Calculated properties

When the band of the Si-O stretch of O bonded to Hf and Si (mixed with the Hf-O stretch of O bonded to Hf and Si; one mode per cell) at the reacting site after the step O-H* + HfBr4 → O-HfBr3* + HBr on (101)-oriented alpha-cristobalite SiO2 with 4.9 Q3 Si-OH surface sites per nm² (A_cell = 1.6 nm²) is calculated with r²SCAN+rVV10 (remark: the product may have lower forms), the d_avg of the bonds involved in the stretching mode is 1.621 angstrom, the longitudinal Cartesian force constant between the bonded atoms is 22.9 eV/Å² and the weight of the assigned motion in the band is 52 %.
When the band of the Hf-Cl stretch of Cl bonded to Hf (the higher in wavenumber of 2 such; one mode per cell) at the reacting site after the step HfCl4 → HfCl3* + Cl* on clean Si(100)-p(2×2) with buckled dimers (A_cell = 1.2 nm²) is calculated with rev-vdW-DF2 (remark: the product may have lower forms), the d_avg of the bonds involved in the stretching mode is 2.306 angstrom.